We ran GGA-PBEsol on HfNi₅ (space group Cmmm, No. 65) and found that its lowest optical phonon at the zone centre (negative if imaginary) is 129.7 cm⁻¹. We ran WC on La₂CuAu (space group R3̄m, No. 166) (on the lattice of La2PtAu) and found that its density of states within about 0.2 eV of the Fermi level is 1.685 states/eV per atom and its mean Fermi velocity is 2.046 10⁵ m/s. We ran GGA-PBEsol on Ti₃NbMoGe₃ (space group P4mm, No. 99) and found that its magnetic moment is 0.1 μB/atom. When ordered Ta₀.₅Nb₀.₅As (space group Pc, No. 7) is calculated with r2SCAN meta-GGA, the mean distance from Nb to its 6 nearest neighbours is 2.623 Å and the mean distance from Ta to its 6 nearest neighbours is 2.621 Å. When LiSnSb (space group P3m1, No. 156) is calculated with DFT-LDA, the formation energy is -0.2 eV/atom. When CaCuAl (space group P6̄2m, No. 189) is calculated with mBEEF, the density of states within about 0.2 eV of the Fermi level is 0.518 states/eV per atom. We ran EAM (force field) on FeAu₃ (space group I4/mmm, No. 139) and found that its elastic constant C44 is 65.35 GPa, its Poisson's ratio (Hill average) is 0.386, its longitudinal speed of sound in a polycrystal is 3.729 km/s, its transverse speed of sound in a polycrystal is 1.608 km/s and its elastic Debye temperature is 216.9 K. We ran r2SCAN meta-GGA on LaCuSnS₃ (space group P2₁/m, No. 11) (remark: doubtful: it relaxed to a cell whose proportions differ from the given one's by over 8%) and found that its volume is 25 Å³/atom. We ran r2SCAN meta-GGA on CoPt₂NiSi₂ (space group R3m, No. 160) (-0.75% biaxial strain in the (0001) plane) and found that its lattice constant a is 3.778 Å, its lattice constant c is 19.79 Å, its density is 11.48 g/cm³, its mean distance to the nearest neighbour is 2.286 Å, its shortest distance from Ni to its first shell of neighbours is 2.249 Å and its longest distance from Ni to its first shell of neighbours is 2.295 Å. We ran r2SCAN meta-GGA on RuIrNi₂Al₄ (space group Pmm2, No. 25) and found that its lattice constant a is 2.984 Å, its lattice constant b is 4.112 Å, its lattice constant c is 8.220 Å, its density is 8.540 g/cm³ and its mean distance to the nearest neighbour is 2.504 Å. When BeCu₂I₄ (space group I4̄2m, No. 121) is calculated with GFN1-xTB (tight binding), the elastic Debye temperature is 179.1 K. When Ba₂TiSnO₆ (space group Fm3̄m, No. 225) (at 3 GPa) is calculated with CAM-B3LYP, the volume is 13 Å³/atom.